Calculated properties

r2SCAN+U run on MoCrO₄ (No. 109) finished: K/G = 2.00, longitudinal sound velocity = 8.26 km s⁻¹, transverse speed of sound = 4.52 km s⁻¹, average sound velocity = 5.04 km s⁻¹, Debye characteristic temperature = 684 K, minimal lattice thermal conductivity (k_min) = 2.0 W m⁻¹ K⁻¹
r²SCAN run on TaInSr₂O₆ (No. 12) finished: K/G = 2.25, longitudinal sound velocity = 6.07 km s⁻¹, transverse speed of sound = 3.21 km s⁻¹, average sound velocity = 3.58 km s⁻¹, Debye characteristic temperature = 449 K, minimal lattice thermal conductivity (k_min) = 1.2 W m⁻¹ K⁻¹
r²SCAN run on Co₂CaSi₃ (No. 63) (remark: metallic, and in good metals electrons carry most of the heat) finished: K/G = 1.86, longitudinal sound velocity = 7.24 km s⁻¹, transverse speed of sound = 4.05 km s⁻¹, average sound velocity = 4.51 km s⁻¹, Debye characteristic temperature = 554 K, minimal lattice thermal conductivity (k_min) = 1.5 W m⁻¹ K⁻¹
r²SCAN run on PdRhNi₃ (No. 2) (remark: metallic, and in good metals electrons carry most of the heat) finished: K/G = 2.41, longitudinal sound velocity = 5.62 km s⁻¹, transverse speed of sound = 2.91 km s⁻¹, average sound velocity = 3.25 km s⁻¹, Debye characteristic temperature = 420 K, minimal lattice thermal conductivity (k_min) = 1.2 W m⁻¹ K⁻¹